Computed values

- monoclinic InGaZnO<sub>4</sub> (indium gallium zinc oxide) (P2/m, #10), Re-for-Ga substitution, Ga and Zn ordered in rows, charge +1, spin 3/2, about C1 symmetry, nucleus: In with 6 O at 2.14 to 2.24 Å, 3.64 Å from the atom with the most spin: r2SCAN on HSE06 geometries (remark: the isotropic part lacks core polarization) A<sub>iso</sub>(¹¹⁵In) 43.3 MHz, ¹¹⁵In dipolar hyperfine coupling T (A∥ = A<sub>iso</sub> + 2T) 1.52 MHz
- Mo/Pt(111) (single Mo adatom, 0.25 ML N): RPBE (remark: the same calculation in r2SCAN+rVV10 missed its lab check on metal adatoms; the adatom is metastable, as it's lower once it enters or rearranges the surface; the added element's arrangement is assumed) ΔE<sub>ads</sub> from the free atom (negative = exothermic) -4.813 eV
- vacancy-compensated, anion-doped Pca2₁ ZrO<sub>2</sub> with N on 3.12% of anion sites and 1.56% of O sites empty, clamped to the polar phase's (111) plane at -2% biaxial strain, in its own lowest orientation, Zr32O61N2 cell: DFT (PBEsol) (remark: not checked against measurements) theoretical band-gap energy (counting any defect levels) 3.35 eV
- a single Cr adatom at a B step (with a triangular microfacet) of Ag(111): r2SCAN+rVV10 (remark: this method missed its lab check on metal adatoms) ΔE<sub>ads</sub> at the bottom of the step, from the free atom (negative for exothermic adsorption) -2.537 eV
- interstitial Nb inside the layer in free-standing monolayer 2H-MoS2: rev-vdW-DF2 (remark: the same atoms are lower as another defect; such values missed their lab check) (+2/+1) level relative to the valence band maximum -0.78 eV, (+2/+1) level's depth below the conduction band minimum 2.50 eV, vacuum-referenced (+2/+1) charge transition level -6.94 eV, (+1/0) level relative to the valence band maximum 0.18 eV, (+1/0) level's depth below the conduction band minimum 1.55 eV, vacuum-referenced (+1/0) charge transition level -5.98 eV
- reaction Ru(CH2CHCH2)2(cod)* → Ru(CH2CHCH2)(CH2CCH2)(cod)* + H* on Ru(0001) precovered with 10.1 H per nm², 1.59 nm² cell, cod: 1,5-cyclooctadiene: r2SCAN+rVV10//rev-vdW-DF2 (remark: the same calculation in rev-vdW-DF2 missed its lab check on clean surfaces' barriers; the search may have missed a lower arrangement of the layer) activation barrier relative to the adsorbed reactant 0.87 eV
- ZB gallium(III) arsenide, complex formed by Ga on the As site and a Si-for-As substitution, charge 0, spin 1/2, about C1 symmetry, nucleus: As with 4 Ga at 2.45 to 2.47 Å, 4.01 Å from the atom with the most spin: PBEsol on HSE06 geometries (remark: sensitive to the k-mesh; the isotropic part lacks core polarization; in a test radical the isotropic part was over 25% off the all-electron value) ⁷⁵As isotropic hfcc 25.5 MHz, axial component T of the As-75 hyperfine tensor (A∥ = a<sub>iso</sub> + 2T) 22.2 MHz
- amorphous oxide of In and Ga in the atomic ratio 2:1, In atom (bonded to 5 O at 2.04 to 2.18 Å), defect-free, quenched sample 7: r2SCAN meta-GGA (remark: such values missed their lab check, which had only other elements; a learned potential made the glass; the sign means little, as η is near 1) indium-115 quadrupolar coupling C_Q 171 MHz, EFG tensor asymmetry 0.95
- TiSi (Pnma), dissolved Au, rich limits set by the pure elements or spontaneous vacancies, ignoring other compounds: PBEsol on r2SCAN geometries (remark: the same calculation in r2SCAN missed its lab check) activation energy for Ti-vacancy-mediated diffusion at equilibrium under Ti-rich conditions, referenced to the most stable site 9.56 eV, activation energy for Si-vacancy-mediated diffusion at equilibrium under Ti-rich conditions, referenced to the most stable site 4.24 eV, activation energy for Ti-vacancy-mediated diffusion at equilibrium under Si-rich conditions, referenced to the most stable site 4.55 eV, activation energy for Si-vacancy-mediated diffusion at equilibrium under Si-rich conditions, referenced to the most stable site 6.06 eV
- *N<sub>2</sub>H<sub>4</sub> → *NH<sub>2</sub>NH + *H on CO*-precovered Ir(111), 7.8 CO* nm⁻², 1.03 nm² cell: optB88-vdW//rev-vdW-DF2 (remark: the same calculation in rev-vdW-DF2 missed its lab check on clean surfaces' barriers; the layer rearranges into a higher form than its reference, and a lower one may exist; any barrier to entering the layer is left out) E<sub>TS</sub> − E(gas-phase reactant) -0.53 eV
- amorphous oxide of Ga and Zn in the atomic ratio 1:1, Ga atom (with a share of the trapped electrons; neighbours O at 1.87, 1.88 and 2.10 Å; nearest metal Zn at 2.62 Å; 1.49 Å from the defect) at an O vacancy (charge 0; the missing O was bonded to 1 Ga and 2 Zn; nearest metals Ga at 1.5 Å, Zn at 1.6 Å, Zn at 1.8 Å, Zn at 2.9 Å and Zn at 3.8 Å): HSE06 on r2SCAN geometries (remark: such values missed their lab check; a learned potential made the glass; the sign means little, as η is near 1) ⁷¹Ga quadrupolar coupling constant C_Q -29.5 MHz, EFG tensor asymmetry 1
- ZnO:Nb (P6_3mc, N_Nb = 5.9×10²⁰ cm⁻³, substitutional on 1.39% of the Zn sublattice), periodic array of neutral dopants, at the undoped r2SCAN lattice, site symmetry m, no spin-orbit coupling: LAK on r2SCAN geometries (remark: not checked against measurements; another form is close in energy, and other methods may prefer it; one dopant per cell can't show mixed charge states) ratio of free-electron concentration to dopant concentration 2
- amorphous AlOF, ligand transfer F* + AlCl2(CH3) → Cl* + AlFCl(CH3), which hands Cl to a top Al atom (originally bonded to 4 F and 2 O), 1.39 nm² cell: transition-state theory on rev-vdW-DF2//r2SCAN+rVV10 (remark: r2SCAN+rVV10 missed its lab check on barriers; a lower path may exist; one site of one small amorphous model; the barrier may be largely the molecule's release from another site; the products lie above the transition state; the starting site has a lower form) log10 r (r in s⁻¹ per free site) from the gas phase at 1 Torr, 250 °C -2.0, log10 r (r in s⁻¹ per free site) from the gas phase at 1 Torr, 350 °C -1.9, log10 k<sub>ads</sub>→TS (s⁻¹) at 150 °C, adsorbed state as reactant -4.9, log10 k<sub>ads</sub>→TS (s⁻¹) at 250 °C, adsorbed state as reactant -1.8, log10 k<sub>ads</sub>→TS (s⁻¹) at 350 °C, adsorbed state as reactant 0.4
- amorphous In-Ga-Zn oxide (In:Ga:Zn = 1:3:2), O atom (bonded to 1 In, 1 Ga and 2 Zn; 2.87 Å from the defect) at interstitial H (charge +1; as a hydroxyl; nearest metals Ga at 2.4 Å, In at 2.5 Å, In at 2.5 Å, Zn at 2.7 Å and Ga at 2.9 Å): r2SCAN meta-GGA (remark: such values missed their lab check; a learned potential made the glass) ¹⁷O quadrupolar coupling constant C_Q -3.58 MHz, EFG tensor asymmetry 0.58
- initially bare MgO (100) (0.7 nm⁻² O → S), 1.41 nm² cell: RPBE//r2SCAN+rVV10 shift of the vacuum level from the unmodified surface, relative to the potential deep in the slab 0.45 eV
- bare (-111) surface of monoclinic ZrO<sub>2</sub>, O atom (bonded to C and Si) of intact adsorbed Si(OEt)4, coverage 0.75 per nm²: HSE06 ΔSCF on r2SCAN+rVV10 geometries (remark: its lab check passed, but had no case like this) O 1s core ionization energy (relative to the vacuum level of the surface with no adsorbate, calibrated using one experimental peak) 537.15 eV, O 1s chemical shift referenced to the substrate's own O 1s line 1.97 eV
- antipolar Pbca phase of Hf<sub>0.5</sub>Zr<sub>0.5</sub>O<sub>2</sub> with Al and P substituted on 3.12% and 3.12% of the cation sites, respectively, stress-free, one quasi-random Hf15Zr15AlPO64 cell: DFT-LDA (remark: not checked against measurements) relative energy with respect to the ferroelectric Pca2_1 phase -1.1 meV per formula unit
- bare NiAl(110), ordered monolayer of the carboxylic acid C7H5F9O2 (R-COOH → RCOO* + ½ H2, R = 1H,1H,2H,2H-perfluorohexyl), 2.89 molecules per nm², 1 per cell: BEEF-vdW on rev-vdW-DF2 geometries (remark: not checked against measurements) reaction energy per molecule relative to the uncoated surface and gas-phase molecules (negative = favorable) -1.87 eV, bare-surface work function Φ<sub>0</sub> 4.91 eV
- the reaction Ru(C2H5)F4* + H* → RuF4* + C2H6* on Al/Ru-terminated RuAl(110): rev-vdW-DF2 (remark: this method puts whole depositions too far uphill) reaction energy for separately adsorbed reactants and products -0.21 eV
- amorphous oxide of In and Zn in the atomic ratio 5:1, O atom (bonded to 3 In; 3.05 Å from the defect) at interstitial H (charge -1; as H on metal; nearest metals In at 1.8 Å, In at 2.3 Å, In at 2.4 Å, In at 3.6 Å and In at 3.7 Å): r2SCAN meta-GGA (remark: not checked against measurements; a learned potential made the glass; usually not the lowest form at this charge; includes a lasting rearrangement of the glass; without the cell's charged background, about 0.2 eV higher per unit of positive charge; with the core hole its sign may differ) initial-state chemical shift of the O 1s binding energy from its mean in the defect-free film -0.06 eV, change in the atom's initial-state O 1s binding energy on introducing the defect 0.28 eV
- amorphous oxide of Ga and Zn in the atomic ratio 5:1, Ga atom (bonded to 5 O; 3.70 Å from the defect) at an O vacancy (charge 0; the missing O was bonded to 2 Ga and 1 Zn; nearest metals Ga at 1.6 Å, Ga at 1.6 Å, Zn at 2.3 Å, Ga at 2.9 Å and Ga at 3.2 Å): r2SCAN meta-GGA (remark: not checked against measurements; a learned potential made the glass; with the core hole its sign may differ) initial-state chemical shift of the Ga 1s binding energy from its mean in the defect-free film -0.25 eV, change in the atom's initial-state Ga 1s binding energy on introducing the defect -0.14 eV
- trigonal V<sub>2</sub>N (divanadium nitride) (P-31m, #162), Fe interstitial: optB86b-vdW on r2SCAN geometries (remark: not checked against measurements) Fe defect formation energy (reference: elemental bulk Fe) 3.23 eV
- reactant complex of the gas-phase ligand exchange Ta((CH3)3CN)(N(CH3)2)3 + BH3 → TaH((CH3)3CN)(N(CH3)2)2 + BH2N(CH3)2, singlet: ωB97M-V//ωB97X-D3(BJ) (remark: not checked against measurements) enthalpy minus the summed enthalpies of the isolated reactants, all at 298 K -171.5 kJ/mol
- thermal ALD of Co on Co(0001) from Co(tmeda)Cl2, then CH3CH(CH3)OH, doses: 10 Pa for 2 s then 100 Pa for 10 s, with 5 s purges, tmeda: tetramethylethylenediamine: a mean-field microkinetic model on RPBE//rev-vdW-DF2 (worse than guessing on published processes) (remark: this model missed its lab check; the model has no sink for the precursor's carbon, so any that stays limits growth; no growth of Co; that may be false, as this functional puts deposition too far uphill) net GPC (Co, 100 °C) 0.00 atoms/nm², net GPC (Co, 200 °C) 0.00 atoms/nm², net GPC (Co, 300 °C) 0.00 atoms/nm², net GPC (Co, 400 °C) 0.00 atoms/nm²
- In on P's site near the interface of pseudomorphic In0.5Ga0.5As on InP(001), 5.2 Å into the InP from interface 1, at a site bonded to 4 In: HSE06 hybrid DFT (remark: one site in one model; this method missed its lab check) Fermi level position above the InP VBM where the stable charge state changes between 0 and -1 0.93 eV, (0/-1) charge transition level below the CBM of InP 0.39 eV
- addition WO<sub>2</sub>Cl<sub>2</sub>(g) + H<sub>2</sub>S(g) → WO(OH)(SH)Cl<sub>2</sub>(g): transition-state theory with Eckart tunneling on ωB97M-V//ωB97X-D3(BJ) (remark: not checked against measurements; may be far slower at low pressure) log₁₀ of the second-order rate constant (cm³ molecule⁻¹ s⁻¹) in the infinite-pressure limit at 100 °C -23.4, log₁₀ of the second-order rate constant (cm³ molecule⁻¹ s⁻¹) in the infinite-pressure limit at 200 °C -21.5, log₁₀ of the second-order rate constant (cm³ molecule⁻¹ s⁻¹) in the infinite-pressure limit at 300 °C -20.1, log₁₀ of the second-order rate constant (cm³ molecule⁻¹ s⁻¹) in the infinite-pressure limit at 400 °C -19.1
- clean Cu(111) surface, Ta atom (in C8H24N4Ta; bonded to 4 N, and to Cu of the surface) of the adsorbed product of the step Ta(NMe2)5 → Ta(NMe2)4* + NMe2*, coverage 1.14 per nm²: r2SCAN on r2SCAN+rVV10 geometries (remark: the product may have lower forms) initial-state Bader charge of Ta (no core hole) 2.38 e, Q<sub>Bader</sub> of Ta (final state, incl. core-hole charge) 1.94 e, number of electrons gained by the adsorbate on core-hole formation from Bader analysis, which overestimates the charge transfer 1.02
- HfZrO<sub>4</sub> (hafnium zirconate) (Pc, #7), complex formed by an Al-for-Zr substitution and a Ga-for-Hf substitution, polar orthorhombic phase, Hf and Zr in alternate (001) planes, charge -1, spin 1/2, about C1 symmetry, nucleus: O with 2 Zr at 2.01 to 2.24 Å and 1 Hf at 2.13 Å, 2.63 Å from the atom with the most spin: r2SCAN on HSE06 geometries (remark: this charge is never the stable one; in a test radical the isotropic part was over 25% off the all-electron value) ¹⁷O A<sub>iso</sub> -15.4 MHz, anisotropic ¹⁷O hyperfine coupling constant b (A∥ = a + 2b) -12.3 MHz
- cubic BN (boron nitride) (F-43m, #216), complex formed by a C-for-N substitution and a Si-for-B substitution, charge +1, spin 1/2, about C3v symmetry, nucleus: N with 3 B at 1.57 Å and 1 Si at 1.69 Å, 2.81 Å from the atom with the most spin, mean of 3 alike: DD-PBE0 on HSE06 geometries (remark: probably depends on the cell's size) ¹⁴N isotropic hyperfine coupling constant 1.21 MHz, ¹⁴N anisotropic hyperfine constant b (A∥ = a + 2b) 1.70 MHz, ¹⁴N quadrupole coupling constant e²qQ/h -0.75 MHz, spin-up minus spin-down electron count in the atom's Voronoi cell 0.024 electrons
- diamond (carbon), Be-vacancy complex, charge +1, spin 1/2, about Cs symmetry, nucleus: C with 3 C at 1.50 to 1.51 Å, 4.1 Å from the atom with the most spin: PBEsol on HSE06 geometries (remark: may not be the lowest state of this charge) A<sub>iso</sub>(¹³C) 51.1 MHz, dipolar ¹³C hyperfine coupling constant T (A∥ = a<sub>iso</sub> + 2T) 22.1 MHz, spin-up minus spin-down electron count in the atom's Voronoi cell 0.199 electrons
- amorphous InGaZnO_x (In/Ga/Zn molar ratio 2/1/3), O atom (bonded to 1 In, 1 Ga and 2 Zn; 2.82 Å from the defect) at interstitial H (charge -1; as H on metal; nearest metals Zn at 1.7 Å, Zn at 1.7 Å, Zn at 2.5 Å, Zn at 2.7 Å and In at 3.0 Å): r2SCAN meta-GGA (remark: not checked against measurements; a learned potential made the glass; usually not the lowest form at this charge; includes a lasting rearrangement of the glass; without the cell's charged background, about 0.2 eV higher per unit of positive charge; with the core hole its sign may differ) initial-state chemical shift of the O 1s binding energy from its mean in the defect-free film 0.19 eV, change in the atom's initial-state O 1s binding energy on introducing the defect 0.38 eV
- 2H-tungsten disulphide, N-for-S substitution, 2H polytype, at the measured lattice, charge -1, C3v symmetry: DFT (PBEsol) interatomic distance d_N–W from the defect N, averaged over 3 adjacent W atoms 2.021 Å